First-principles data

Calculations on MgWO4 in C2 with DFT (r2SCAN) yield a calculated density of 5.92 g/cm^3, an E_compound − E_competing phases of 36 meV/atom and a cohesive energy of 6.13 eV/atom. In experiments on MgWO4 (P2/c), the density is 6.89 g/cm³.